First-principles data

- hexagonal RaPt2 (10-11) in P6/mmm: r2SCAN+rVV10 specific surface energy 1.12 J m-2
- tetragonal ZnBeS2 in I-42d: r2SCAN+rVV10, under hydrostatic pressure bulk modulus from hydrostatic compression 90 GPa
- AgCu3I4 in I-42m, interstitial H: r2SCAN, against HSE06's band edges depth of the donor charge transition level from the CBM 2.45 eV, energy of the defect's acceptor level (E_VBM = 0) 1.09 eV, depth of the deepest CTL from the closest band edge 1.09 eV, formation energy of interstitial H⁺ with the Fermi level at the valence band maximum 1.47 eV
- CuMg2InW4O16 in P2/c: DFT-HSE06 calculated band gap in the presence of spin-orbit coupling 2.18 eV, crystallographic density Dx 7.41 g/cm^3, energy relative to the most stable decomposition products 19 meV per atom